Computed values

## a free-standing (100) film of 6 cation layers cut from antipolar orthorhombic (Pbca) Hf0.5Zr0.5O2, indexed on a 10.0 × 5.2 × 5.1 Å cell, Hf and Zr in alternate planes, with 2 × (O added as a peroxide) on each face per 27 Å² cell
r2SCAN on r2SCAN+rVV10 geometries results
remark: not checked against measurements; the bare film is only metastable
E_ads per O bound as peroxide (vs. bare film + O₂, negative if favorable): 0.163 eV